When the band of the antisymmetric C-H stretch of CH2 bonded to two C (one mode per cell) at the reacting site before the step O-H* + O-Ru(EtCp)* → (O)2Ru* + EtCpH (earlier: Ru(EtCp)(dmpd) binds at O-H and loses dmpd as Hdmpd; dmpd = 2,4-dimethylpentadienyl) on a-SiO2 terminated by OH at an areal density of 4.1 nm⁻² (in-plane cell area of 1.5 nm²) is calculated with PBEsol (remark: one small patch, and a learned potential made the glass), the mean internuclear distance r of the bonds taking part in the stretch is 1.106 Å.